{"compound": "Ni₅RuSi₆", "space_group": "Pmm2", "method": "PET-OMat-S (machine-learned potential)", "remark": "doubtful: it relaxed to a cell whose proportions differ from the given one's by over 8%", "GH [GPa]": 57.27, "isotropic Young's modulus in the Voigt–Reuss–Hill (VRH) scheme [GPa]": 155.6, "Poisson's ratio (Hill)": 0.359, "polycrystalline longitudinal sound velocity [km s⁻¹]": 6.300, "polycrystalline shear wave velocity [km s⁻¹]": 2.956, "elastic-constant Debye temperature TD [K]": 434.1}
{"compound": "Mo₂WSi₂C₅", "space_group": "R3m", "method": "PET-OMAD-S (machine-learned potential)", "GH [GPa]": 70.97, "isotropic Young's modulus in the Voigt–Reuss–Hill (VRH) scheme [GPa]": 192.7, "elastic stiffness c11 [GPa]": 319.5, "elastic stiffness c12 [GPa]": 152.0, "elastic stiffness c13 [GPa]": 165.2, "elastic stiffness c33 [GPa]": 452.6}